First-principles data

BaYAs (space group I4/mmm)
functional: PET-MAD-S 1.6 (machine-learned potential)
remark: without LO-TO splitting
ω_max(Γ): 176 cm⁻¹

WRu5 (space group P-62m)
functional: r²SCAN
density of states N(E) averaged over approximately EF ± 0.2 eV: 0.716 states/eV per atom

CoAu7Si2 (space group I4/mmm)
functional: PBEsol+SOC
total magnetic moment per atom: 0.19 μ_B/atom

CeNi2P2 (space group I4/mmm)
functional: PET-OMat-S (machine-learned potential)
volume: 14.6 A^3/atom

C10H4Br4N2 (space group Cc), at 4 gigapascals
functional: r²SCAN+D3(BJ)-ATM
conduction-band effective mass: 2.26 m_0

La3Cu4Sn4 (space group I-43m)
functional: GGA-PBEsol
formation energy from the elements: -0.42 eV atom⁻¹

Pt5InAl4 (space group P4/mmm)
functional: PET-OMAD-S (machine-learned potential)
lowest zone-center optical phonon frequency (negative if imaginary): 26.53 cm⁻¹

CrNi2Rh (space group P4/mmm)
functional: TM
total magnetic moment per atom: 0.35 μ_B/atom

Pb2SnS2Te (space group P3m1)
functional: PET-MAD-S 1.6 (machine-learned potential)
bulk modulus B0: 49 GPa

CdCr2GeO6 (space group R3), on the lattice of CdCr2SnO6
functional: GGA-PBEsol
total magnetic moment per atom: 0.60 μ_B/atom

PdSnSe4 (space group C2/m), initially C2/m
functional: r²SCAN+rVV10
volume: 23.3 A^3/atom

Si2CN4 (space group Aea2)
functional: DD-RSH-CAM
calculated Eg^dir: 7.514 eV